First-principles data

We ran r2SCAN+D3(BJ) on a nanosheet of Ga6Te2SSe3 (remark: doubtful: the cell and its end members may not have kept one structure) and found that its mixing enthalpy ΔH_mix with respect to Ga2TeSe and Ga2SSe in the same 2D structure is -10.34 meV per atom.